Computed values

| Formula | Space group | Functional | Enthalpy of formation [eV per atom] |
|---|---|---|---|
| monoclinic CsIn<sub>2</sub>SbO<sub>6</sub> | C2/m | r²SCAN | -1.77 |